When Hg on Ga's site in wurtzite GaN (space group P63mc) (charge 0, spin 1/2, about Cs symmetry, nucleus: N with 3 Ga at 1.94 to 1.95 Å and 1 Hg at 2.32 Å, with the most spin) is calculated with HSE, the spin-up minus spin-down p occupation in the atom's PAW sphere is 0.397 electrons.